First-principles data

rev-vdW-DF2 predicts that AlMe2Cl adsorbed on TiN(111), with a full layer of NH in the places of the next N (coverage 1.08 per nm², intact) (remark: not checked against measurements; an idealized termination; a bond of the surface opens) has an adsorption energy (against half a free [AlMe2Cl]2 molecule) of -0.64 eV.

PBE0-D3(BJ)//ωB97X-D3(BJ) predicts that the gas-phase dissociative electron attachment e⁻ + InH3(SMe2) → InH2(SMe2)⁻ + H (remark: not checked against measurements) has a thermochemical threshold energy at 0 K of 1.97 eV.

hybrid DFT (HSE06) predicts that an O vacancy in amorphous In-Ga-Zn oxide (In:Ga:Zn = 1:2:1) (171-atom sample no. 2, Fermi level at the conduction band minimum, against ½O2) (remark: a learned potential made the glass; not checked against measurements; corrected for the glass's own relaxation) has a formation energy at the most stable site (charge +2) of 2.08 eV.

LDA on PBEsol geometries predicts that antisite disorder in TiSi2 (space group Cmcm) (long-range order parameter 0.50, where 1 is ordered and 0 random) (remark: the lattice partly rebuilt itself on relaxing; a cell changed shape, which a film might not allow) has a density of states at the Fermi level of 0.51 states/(eV atom) and an energy above the perfect crystal of 0.310 eV/atom.

B2GP-PLYP-D3(BJ)//ωB97X-D3(BJ) gives electron-impact ion-pair formation from gas-phase C2Cl4 giving CCl2CCl⁺ and Cl⁻ (parent molecule: tetrachloroethylene) (remark: not checked against measurements) a thermochemical threshold energy at 0 K of 8.99 eV.

r2SCAN+rVV10 on rescaled rev-vdW-DF2 geometries gives the δ-Ni2Si(100) slab in which one Ni atom 3.8 Å below the Ni-terminated surface is replaced by Ru (axes b < a < c) (remark: the same calculation in rev-vdW-DF2 missed its lab check on pure metals; the clean slab may be magnetic) a substitution energy (Ru taken from solid Ru, Ni returned to ferromagnetic solid Ni) of 0.45 eV.

HSE06 on r2SCAN geometries gives an O atom (bonded to 2 In and 1 Zn; 2.94 Å from the defect) at an O vacancy holding two H (charge +2; as one H on metal and a hydroxyl; the missing O was bonded to 2 In, 1 Ga and 1 Zn; nearest metals Zn at 2.0 Å, Ga at 2.1 Å, In at 2.6 Å, In at 2.7 Å and Ga at 3.3 Å) in InGaZnO4 in a low-density amorphous state at 4.75 g/cm³ (remark: such values missed their lab check; a learned potential made the glass) a quadrupole coupling C_Q of ¹⁷O of 5.83 MHz.

transition-state theory on r2SCAN+rVV10 gives an Ir monomer on Ta(100) (remark: this method missed its lab check on barriers) a rate per path of hopping in the easiest direction (25 °C) of 1.2e-28 s⁻¹, a rate per path of hopping in the easiest direction (100 °C) of 1.5e-20 s⁻¹, a rate per path of hopping in the easiest direction (250 °C) of 2.6e-11 s⁻¹ and a rate per path of hopping in the easiest direction (400 °C) of 3.5e-06 s⁻¹.

DFT (r2SCAN) predicts that Na migration by the vacancy mechanism in NiAl (space group Pm-3m) (on Al's site, paired with a vacancy of Al) has a Bader charge of Na (at the transition state) of 0.74 e, a magnetic moment of Na (at the transition state) of 0.0 μB, a relaxation volume (at the transition state) of 5.7 Å³, a shortest Na-Ni distance (at the transition state) of 2.54 Å and a shortest Na-Al distance (at the transition state) of 2.83 Å.

hybrid DFT (HSE06) predicts that an O vacancy near the interface of Al2O3 on Ge(001) (1.4 Å into the amorphous Al2O3 from interface 1, the upper (001) face of Ge against Al2O3, at a site bonded to 1 Al + 1 Ge) (remark: one site in one model; one charge is only metastable; includes a wider rearrangement of the stack; the carrier is trapped on other atoms nearby; this method missed its lab check) has a transition level above valence band of Ge (+1/0) of -0.30 eV, a transition level below conduction band of Ge (+1/0) of 0.97 eV, a transition level above valence band of amorphous Al2O3 (+1/0) of 1.97 eV and a transition level below conduction band of amorphous Al2O3 (+1/0) of 3.46 eV.

r2SCAN ΔSCF on r2SCAN+rVV10 geometries gives a C atom (in C3H9Si; bonded to 3 H and Si; one of 3 alike) of the adsorbed product of the step SiMe3(NMe2) → SiMe3* + NMe2* on O(2×2)/Ru(0001) surface with hcp-site O at 1/4 ML coverage (coverage 0.99 per nm²) (remark: not checked against measurements; the product may have lower forms; the hole is probably overscreened in this small cell) a core-level C 1s binding-energy shift (relative to C bonded to 3 H and Si in gaseous SiMe3(NMe2), after adding the adsorbate-free surface's work function) of -0.36 eV and a final-state (screening) part of the C 1s shift (relative to C bonded to 3 H and Si in gaseous SiMe3(NMe2), after adding the adsorbate-free surface's work function) of -1.61 eV.

r2SCAN on r2SCAN+rVV10 geometries gives a Si atom (bonded to 3 H and N; one of 3 alike) of intact adsorbed trisilylamine on uncovered (111) face of CoSi2 with a terminal silicon–cobalt–silicon trilayer (coverage 0.91 per nm²) (remark: at best metastable, as a reacted form is lower) a Bader charge of Si (ground state) of 2.68 e, a Bader charge of Si (with the core hole, counting its charge) of 1.79 e and an adsorbate's gain of Bader electrons with the core hole (which overstates the charge transfer) of 0.54.

r2SCAN+rVV10 predicts that orthorhombic antipolar HfO2 (space group No. 61, Pbca) containing cerium on 25% of its cation sites (stress-free, one quasi-random Hf24Ce8O64 cell) has an effective coordination number of Ce of 6.8, a mean bond length of Ce of 2.273 Å, an effective coordination number of Hf of 6.8, a mean bond length of Hf of 2.143 Å, an effective coordination number of O of 3.4 and a mean bond length of O of 2.166 Å.

HSE06+rVV10 on r2SCAN+rVV10 geometries gives Zn adatom on free-standing h-BN monolayer containing a four-atom nanopore (one N and its three nearest neighbours) with O in place of its 6 rim atoms (remark: not checked against measurements) a barrier to pass through the sheet from where it lands of 1.35 eV.

optB88-vdW//rev-vdW-DF2 gives the reaction Mo(N(CH3)2)(NH)* → Mo(N(CH3)2)* + NH* on Mo/N-terminated β-Mo2N(001) (remark: the same calculation in rev-vdW-DF2 missed its lab check) an activation barrier from the adsorbed reactant of 1.47 eV.

r2SCAN+rVV10 predicts that a C atom (bonded to 3 H and O; one of 4 alike) of intact adsorbed Ti(OMe)4 on a-Al2O3 (7.2 OH/nm²) (coverage 0.90 per nm²) (remark: one small patch, and a learned potential made the glass; the surface is metastable, as it has a lower form) has a shortest bond length C-H of 1.09 Å, a longest bond length C-H of 1.10 Å, a bond length C-O of 1.41 Å and a height above the adsorbate-free surface's top heavy atom of 2.5 Å.

ωB97M-V//ωB97X-D3(BJ) predicts that the dissociation of gaseous Te(CF3)Cl⁻ into TeCl⁻ and CF3 (remark: not checked against measurements) has a dissociation energy at 0 K of 1.83 eV.

DFT (LDA) predicts that P42/nmc-phase ZrO2 whose cation sites are 3.12% Be and whose O sites are 1.56% vacant, the vacancies compensating the dopant (clamped to the polar phase's (001) plane at 0% biaxial strain, in its own lowest orientation, one quasi-random Zr31BeO63 cell) (remark: not checked against measurements) has a mean optical permittivity of 5.43.

harmonic transition-state theory on RPBE//rev-vdW-DF2 predicts that W(OH)* + H* → W* + H2O* on W(110) (remark: the saddle is only one stage's, and another may be higher; DFT didn't follow the whole path) has a log10 of the forward rate constant in s⁻¹ (200 °C, per site at unit coverages) of -6.9, a log10 of the forward rate constant in s⁻¹ (300 °C, per site at unit coverages) of -3.2, a log10 of the forward rate constant in s⁻¹ (400 °C, per site at unit coverages) of -0.6 and a log10 of the backward rate constant in s⁻¹ (300 °C, per site at unit coverages) of 11.5.

ωB97M-V/SMD//B3LYP-D4 gives the Ge–Si bond-breaking reaction with two HF in aqueous etching of SiGe, modeled by the Ge(SiH3)(OH)2-SiH3 cluster (3 further explicit waters, etchant at 1 mol/L, its parts already together, direct path with no adduct) (remark: this method missed its lab check) an electronic energy of the reactant complex relative to the separated reactants of -38.0 kJ/mol, an electronic energy of the first transition state relative to the separated reactants (Ge-F forms and Ge-Si breaks) of 92.0 kJ/mol, an electronic energy of the intermediate relative to the separated reactants (with the bond broken and a new group on the center) of 89.3 kJ/mol, an electronic energy of the second transition state relative to the separated reactants (2 H transfers) of 98.1 kJ/mol and an electronic energy of the product complex relative to the separated reactants of -72.1 kJ/mol.

r2SCAN+rVV10 predicts that the etch step (*N)2SiF2 + HF(g) → (*N)SiF3 + *NH (HF breaking the Si-N back bond; once the site has reacted with 1 HF; the site also has a dative bond to *NH2) on β-Si3N4(0001) (F: 6.0 nm⁻², NH: 6.0 nm⁻²) (1.50 nm² cell) (remark: charges from the smooth valence density) has a total Bader charge of the atoms that came from the gas (at the transition state) of -0.20 e.

PBE0-D3(BJ)/SMD//B3LYP-D4 gives the aqueous cleavage of the Hf-O bond of Hf(OH)3-OTi(OH)3 (a cluster model of doped or mixed HfO2) by acid hydrolysis with H3O⁺ (3 further explicit waters, etchant at 1 mol/L, hydrolysis) (remark: this method missed its lab check; the metal has fewer neighbors than in many solids, so may react far more easily than its film; the metal may hold too few waters; ωB97M-V's barriers on metals are below measured ones; forms with a further bridge, which can be much lower, were left out) a Gibbs energy barrier at 25 °C (largest rise from the reactants or any minimum reached first) of 68.5 kJ/mol and a log10 of the Eyring rate per bond in s⁻¹ (25 °C, 1 mol/L of etchant) of 0.8.

ωB97X-D3(BJ) gives gaseous RuO3⁻ (doublet, anion of: ruthenium trioxide) a zero-point energy of 0.202 eV.

transition-state theory on ωB97M-V//r2SCAN+rVV10 gives the reaction Si(nBu)(OH)3 → C4H11O3Si* + H* (by O-H scission, opening one of the surface's Si-O bonds; Si(nBu)(OH)3 = butyltrihydroxysilane) on methylated a-SiO2 (SiOCH model) with 2.8 Si-CH3 and 1.4 OH per nm² (1.45 nm² cell, gas at 10 Pa) (remark: r2SCAN+rVV10 missed its lab check on sticking probabilities; one patch of a glass that a learned potential made; the product can fall back, so it assumes a further step that takes 1 s; the slab may have a lower form) a log10 of the net rate per site in s⁻¹, ignoring competing reactions (150 °C) of -0.7, a log10 of the net rate per site in s⁻¹, ignoring competing reactions (250 °C) of -1.6, a log10 of the net rate per site in s⁻¹, ignoring competing reactions (350 °C) of -3.7 and a log10 of the net rate per site in s⁻¹, ignoring competing reactions (450 °C) of -5.3.